* amorphous SiO2 with 4.1×10¹⁴ OH/cm², Si2H6 adsorbed, lateral cell area 1.45 nm², under 10 Pa of gas: transition-state theory on rev-vdW-DF2//r2SCAN+rVV10 (remark: not checked against measurements; one patch of a glass that a learned potential made; the slab has a lower form) log10 of the equilibrium fractional coverage by the intact molecule at 250 °C, ignoring reactions -7.1
* non-crystalline Si3N4 with 4.3 surface NH2 and 4.3 surface NH per square nanometer, iodoethane adsorbed, lateral cell area 1.16 nm², under 10 Pa of gas: transition-state theory on optB88-vdW//r2SCAN+rVV10 (remark: not checked against measurements; one patch of a glass that a learned potential made; the slab has a lower form) log10 of the equilibrium fractional coverage by the intact molecule at 250 °C, ignoring reactions -6.9
* W (110), bare, SiH2I2 adsorbed on a full inhibitor layer of aniline (bound by aniline → C6H6N* + ½ H2; 2.0 per nm²), lateral cell area 1.48 nm², under 10 Pa of gas: transition-state theory on optB88-vdW//r2SCAN+rVV10 (remark: not checked against measurements; with estimated vibrations) log10 of the equilibrium fractional coverage by the intact molecule at 400 °C, ignoring reactions 0.0
* TiN(111) fully covered by NH groups sitting where the next N atoms would be, RuO4 adsorbed, lateral cell area 0.93 nm², under 10 Pa of gas: transition-state theory on optB88-vdW//r2SCAN+rVV10 (remark: not checked against measurements; a structure isn't fully relaxed; includes a rearrangement of the surface) log10 of the equilibrium fractional coverage by the intact molecule at 250 °C, ignoring reactions 0.0
* amorphous Al2O3 with 7.2×10¹⁴ OH/cm², benzotriazole adsorbed, lateral cell area 1.11 nm², under 10 Pa of gas: transition-state theory on ωB97M-V//r2SCAN+rVV10 (remark: not checked against measurements; includes a surface proton's move; one patch of a glass that a learned potential made; the slab has a lower form) log10 of the equilibrium fractional coverage by the intact molecule at 250 °C, ignoring reactions -0.6
* amorphous HfO2 with 6.7×10¹⁴ OH/cm², MoO2Cl2 adsorbed on a full inhibitor layer of butylphosphonic acid (bound by BuPO3H2 + OH* → PC4H10O3* + H2O; 3.3 per nm²), lateral cell area 1.19 nm², under 10 Pa of gas: transition-state theory on r2SCAN+rVV10 (remark: not checked against measurements; one patch of a glass that a learned potential made; the reference layer relaxed to a lower form; with estimated vibrations) log10 of the equilibrium fractional coverage by the intact molecule at 400 °C, ignoring reactions -8.5
* bare Ru(0001), (cyclopentadienyl)tris(dimethylamido)hafnium adsorbed on a full inhibitor layer of diethyl sulfide (bound by Et2S → C2H5S* + C2H5*; 2.5 per nm²), 1.57 nm² cell, gas at 10 Pa: transition-state theory on r2SCAN+rVV10 (remark: not checked against measurements; with estimated vibrations) log10 of the equilibrium fractional coverage by the intact molecule at 250 °C, ignoring reactions -7.5
* Cu (111), bare, tetrakis(dimethylamido)zirconium adsorbed, lateral cell area 0.88 nm², under 10 Pa of gas: transition-state theory on rev-vdW-DF2//r2SCAN+rVV10 (remark: this method missed its lab check on desorption; crowded by its periodic images) log10 of the equilibrium fractional coverage by the intact molecule at 250 °C, ignoring reactions -5.3
* amorphous Ta2O5 with 4.7 OH per nm², HfCl4 adsorbed on a full inhibitor layer of trimethoxy(propyl)silane (bound by Si(nPr)(OMe)3 + H* → SiC5H13O2* + CH4O; 1.6 per nm²), 1.27 nm² cell, gas at 10 Pa: transition-state theory on ωB97M-V//r2SCAN+rVV10 (remark: not checked against measurements; one patch of a glass that a learned potential made; the slab has a lower form; with estimated vibrations) log10 of the equilibrium fractional coverage by the intact molecule at 250 °C, ignoring reactions 0.0
* clean C54-TiSi2(001), MoO2Cl2 adsorbed, lateral cell area 1.57 nm², under 10 Pa of gas: transition-state theory on r2SCAN+rVV10 (remark: not checked against measurements; the slab has a lower form) log10 of the equilibrium fractional coverage by the intact molecule at 250 °C, ignoring reactions 0.0
* amorphous TiO2 with 4.1×10¹⁴ OH/cm², MoO2Cl2 adsorbed on a full inhibitor layer of trimethoxy(propyl)silane (bound by Si(nPr)(OMe)3 + H* → SiC5H13O2* + CH4O; 2.0 per nm²), lateral cell area 1.46 nm², under 10 Pa of gas: transition-state theory on rev-vdW-DF2//r2SCAN+rVV10 (remark: not checked against measurements; one patch of a glass that a learned potential made; with estimated vibrations) log10 of the equilibrium fractional coverage by the intact molecule at 400 °C, ignoring reactions -5.2
* Mo (110), bare, MoO2Cl2 adsorbed on a full inhibitor layer of 3-hexyne (bound by hexyne → C6H9* + ½ H2; 3.3 per nm²), less one molecule per cell,, lateral cell area 1.54 nm², under 10 Pa of gas: transition-state theory on optB88-vdW//r2SCAN+rVV10 (remark: not checked against measurements; with estimated vibrations) log10 of the equilibrium fractional coverage by the intact molecule at 400 °C, ignoring reactions 0.0
* amorphous Si2N2O substrate exposing 1.7 NH2, 3.4 OH and 3.4 NH sites per square nanometer, MoCl5 adsorbed on a full inhibitor layer of (dimethylamino)trimethylsilane (bound by SiMe3(NMe2) + H* → SiC3H9* + C2H7N; 2.5 per nm²), less one molecule per cell,, lateral cell area 1.18 nm², under 10 Pa of gas: transition-state theory on rev-vdW-DF2//r2SCAN+rVV10 (remark: not checked against measurements; one patch of a glass that a learned potential made; the slab has a lower form; with estimated vibrations) log10 of the equilibrium fractional coverage by the intact molecule at 400 °C, ignoring reactions -9.0
* monoclinic ZrO2(-111), hydroxylated (4.5 bridging OH per nm²), tetrakis(dimethylamido)molybdenum adsorbed, lateral cell area 1.33 nm², under 10 Pa of gas: transition-state theory on HSE06-D3(BJ)//r2SCAN+rVV10 (remark: not checked against measurements; includes a rearrangement of the surface) log10 of the equilibrium fractional coverage by the intact molecule at 250 °C, ignoring reactions -2.4
* amorphous WO3 with 4.1 OH/nm² (model of the native oxide on W), HfCl4 adsorbed on a full inhibitor layer of (dimethylamino)trimethylsilane (bound by SiMe3(NMe2) + H* → SiC3H9* + C2H7N; 2.7 per nm²), lateral cell area 1.46 nm², under 10 Pa of gas: transition-state theory on r2SCAN+rVV10 (remark: not checked against measurements; one patch of a glass that a learned potential made; with estimated vibrations) log10 of the equilibrium fractional coverage by the intact molecule at 250 °C, ignoring reactions -9.5